Simulation summary

Calculations on tetragonal PaThC2 (I41/amd) with r²SCAN yield a ρ_calc of 11.31 g/cm3, an energy above the convex hull of competing phases of 22 meV atom⁻¹, a cohesive energy of 7.37 eV per atom and a density of states at the Fermi energy of 0.55 per eV per atom.
With r²SCAN, we obtain for tetragonal Ni4Co4Fe4Y (I4/mmm) a ρ_calc of 8.15 g/cm3, an energy above the convex hull of competing phases of 163 meV atom⁻¹, a cohesive energy of 4.73 eV per atom and a density of states at the Fermi energy of 0.99 per eV per atom.
With r²SCAN+rVV10, we obtain for Cs2HfTe6 (R32) a ρ_calc of 4.89 g/cm3, an energy above the convex hull of competing phases of 132 meV atom⁻¹ and a cohesive energy of 3.32 eV per atom.
Calculations on Mg2Cu (Fddd) with GGA-PBE yield a ρ_calc of 3.41 g/cm3, an energy above the convex hull of competing phases of -35 meV atom⁻¹, a cohesive energy of 2.29 eV per atom and a density of states at the Fermi energy of 0.29 per eV per atom.
Calculations on orthorhombic WTaTl2O6 (Imma) with r²SCAN+U yield a ρ_calc of 9.67 g/cm3 and a density of states at the Fermi energy of 0.108 per eV per atom.
With r²SCAN, we obtain for tetragonal K2AgC2N2 (I4/mmm) a ρ_calc of 2.32 g/cm3 and a cohesive energy of 4.29 eV per atom.
With r²SCAN, we obtain for hexagonal Pb2Rh3Sr (P6/mmm) a ρ_calc of 10.19 g/cm3, a cohesive energy of 4.25 eV per atom and a density of states at the Fermi energy of 0.47 per eV per atom.
Calculations on Co3NiH2 (P4/mmm) with r²SCAN+rVV10 yield a ρ_calc of 8.47 g/cm3, an energy above the convex hull of competing phases of 85 meV atom⁻¹, a cohesive energy of 4.02 eV per atom and a density of states at the Fermi energy of 0.57 per eV per atom.
Calculations on β-Zn2BaAs2 with r²SCAN yield a ρ_calc of 6.02 g/cm3, an energy above the convex hull of competing phases of 28 meV atom⁻¹ and a cohesive energy of 2.96 eV per atom.
With PBE+U, we obtain for monoclinic MoCoSr2O6 (C2/m) a ρ_calc of 5.56 g/cm3.
Calculations on monoclinic Ag2Rb2SiTe4 (P2/c) with r²SCAN+rVV10 yield a ρ_calc of 5.23 g/cm3, an energy above the convex hull of competing phases of -3 meV atom⁻¹ and a cohesive energy of 3.11 eV per atom.
Calculations on orthorhombic manganese sulfate (Pmn21) with r²SCAN+U yield a ρ_calc of 3.61 g/cm3 and an energy above the convex hull of competing phases of 11 meV atom⁻¹. In experiments on MnSO4 (α, Cmcm), the density is 3.46 g/cm³ (X-ray density, from lattice constants).
Calculations on tetragonal beryllium arsenide (I-42d) with r²SCAN+rVV10 yield a ρ_calc of 4.01 g/cm3, an energy above the convex hull of competing phases of -31 meV atom⁻¹ and a cohesive energy of 3.73 eV per atom.
Calculations on monoclinic zinc pyroarsenate (C2/m) with r²SCAN+rVV10 yield a ρ_calc of 5.04 g/cm3, an energy above the convex hull of competing phases of 17 meV atom⁻¹ and a cohesive energy of 4.19 eV per atom.
With r²SCAN+rVV10, we obtain for monoclinic antimony trisulfide (P21/m) a ρ_calc of 4.10 g/cm3, an energy above the convex hull of competing phases of 48 meV atom⁻¹ and a cohesive energy of 3.24 eV per atom. Experimentally, Sb2S3 (Pnma) has a cohesive energy of 3.12 eV per atom (heats of formation). Experimentally, Sb2S3 (orthorhombic, Pnma) has a density of 4.61 g/cm³ (single crystal, 293 K).
With GGA-PBE, we obtain for SrSi2O2N2 (P21) a ρ_calc of 3.62 g/cm3, an energy above the convex hull of competing phases of -16 meV atom⁻¹ and a cohesive energy of 5.99 eV per atom. When SrSi2O2N2 (P1) is measured, the density is 3.77 g/cm³ (Eu2+-activated phosphor).
With GGA-PBE, we obtain for tetragonal bismuth oxyfluoride (P4/mmm) a ρ_calc of 8.29 g/cm3, an energy above the convex hull of competing phases of 46 meV atom⁻¹ and a cohesive energy of 4.02 eV per atom. Experimentally, BiOF (E0_1 type, P4/nmm) has a density of 9.1 g/cm³.
With r²SCAN, we obtain for orthorhombic MgO5 (Pmm2) a ρ_calc of 2.20 g/cm3, an energy above the convex hull of competing phases of 390 meV atom⁻¹, a cohesive energy of 3.27 eV per atom and a density of states at the Fermi energy of 0.11 per eV per atom.
Calculations on cubic Hg2Ni3S2 (I213) with r²SCAN yield a ρ_calc of 9.17 g/cm3, a cohesive energy of 3.17 eV per atom and a density of states at the Fermi energy of 0.399 per eV per atom.
With r²SCAN, we obtain for tetragonal LaBaH5 (I41md) a ρ_calc of 4.61 g/cm3, an energy above the convex hull of competing phases of 14 meV atom⁻¹ and a cohesive energy of 3.17 eV per atom.
With r²SCAN+rVV10, we obtain for tetragonal WOF3 (P42/mnm) a ρ_calc of 6.78 g/cm3, an energy above the convex hull of competing phases of 117 meV atom⁻¹ and a cohesive energy of 5.36 eV per atom.
Calculations on orthorhombic Fe5Si2P (Cmcm) with r²SCAN yield a ρ_calc of 6.79 g/cm3, a cohesive energy of 4.75 eV per atom and a density of states at the Fermi energy of 0.34 per eV per atom.
With r²SCAN, we obtain for orthorhombic Mn2TiSi6 (C222) a ρ_calc of 4.91 g/cm3 and a cohesive energy of 4.60 eV per atom.
With r²SCAN+D4, we obtain for rhombohedral BiLi4Se2I3 (R3m) a ρ_calc of 4.47 g/cm3.
With r²SCAN, we obtain for rhombohedral ZrSrN2 (R-3m) a ρ_calc of 5.89 g/cm3 and a cohesive energy of 5.83 eV per atom.
Calculations on tetragonal MgRbP (P4/nmm) with GGA-PBE yield a ρ_calc of 2.84 g/cm3, an energy above the convex hull of competing phases of -125 meV atom⁻¹ and a cohesive energy of 2.55 eV per atom.
With r²SCAN, we obtain for Zr5Si3C (P63/mcm) a ρ_calc of 5.89 g/cm3, an energy above the convex hull of competing phases of 27 meV atom⁻¹, a cohesive energy of 6.49 eV per atom and a density of states at the Fermi energy of 0.57 per eV per atom.
With r²SCAN, we obtain for orthorhombic FeSeS (Pca21) a ρ_calc of 6.34 g/cm3 and a cohesive energy of 3.75 eV per atom.
With r²SCAN, we obtain for rhombohedral Tc2CuLaO6 (R32) a ρ_calc of 7.04 g/cm3, an energy above the convex hull of competing phases of 124 meV atom⁻¹ and a cohesive energy of 5.68 eV per atom.
Calculations on orthorhombic Cd3Y (Cmcm) with r²SCAN yield a ρ_calc of 7.58 g/cm3, an energy above the convex hull of competing phases of -23 meV atom⁻¹, a cohesive energy of 2.16 eV per atom and a density of states at the Fermi energy of 0.44 per eV per atom.
With r²SCAN, we obtain for Ba2PdIrO6 (Fm-3m) a ρ_calc of 8.01 g/cm3 and a cohesive energy of 4.94 eV per atom.
Calculations on orthorhombic ThSrLi2O4 (Pmc21) with r²SCAN yield a ρ_calc of 5.69 g/cm3, an energy above the convex hull of competing phases of 66 meV atom⁻¹ and a cohesive energy of 5.78 eV per atom.